First-principles data

Compound & Space group & observed & Functional & Result \\
\hline
MnSn2Sb3Te2 & R-3m & - & DFT (r2SCAN) & ρ 6.59 g/cm^3; energy above the convex hull of competing phases 86 meV atom⁻¹; E$_{coh}$ 2.86 eV atom⁻¹; DOS(E$_{F}$) 0.33 per eV per atom \\
TiNiNa$_{2}$O$_{4}$ & Pbcm, No. 57 & TiNiNa2O4 (NaFeO2 type, R-3m): density 4.29 g/cm³ (X-ray density) & r2SCAN+U & ρ 4.28 g/cm^3; energy above the convex hull of competing phases 13 meV atom⁻¹ \\
TcMoLaSrO$_{6}$ & Pc, No. 7 & - & r2SCAN+U & ρ 6.64 g/cm^3; energy above the convex hull of competing phases -2 meV atom⁻¹ \\
As$_{2}$TeO$_{8}$ & Cc, No. 9 & - & r2SCAN+rVV10 & ρ 5.16 g/cm^3; energy above the convex hull of competing phases 33 meV atom⁻¹; E$_{coh}$ 4.00 eV atom⁻¹ \\
AuGe5Te4 & R-3m & - & DFT (r2SCAN) & ρ 7.20 g/cm^3; energy above the convex hull of competing phases 123 meV atom⁻¹; E$_{coh}$ 3.13 eV atom⁻¹; DOS(E$_{F}$) 0.33 per eV per atom \\
Pt$_{2}$Pd$_{3}$K$_{4}$Cs$_{6}$C$_{10}$ & P1, No. 1 & - & DFT (r2SCAN) & ρ 4.32 g/cm^3; energy above the convex hull of competing phases 22 meV atom⁻¹; E$_{coh}$ 4.38 eV atom⁻¹ \\
Pd$_{2}$Be$_{5}$MgTe$_{8}$ & P-4m2, No. 115 & - & r2SCAN+rVV10 & ρ 5.49 g/cm^3; energy above the convex hull of competing phases 86 meV atom⁻¹; E$_{coh}$ 3.56 eV atom⁻¹ \\
Ga$_{3}$Se$_{2}$S & C2/m, No. 12 & - & r2SCAN+rVV10 & ρ 4.59 g/cm^3; energy above the convex hull of competing phases 28 meV atom⁻¹; E$_{coh}$ 3.61 eV atom⁻¹ \\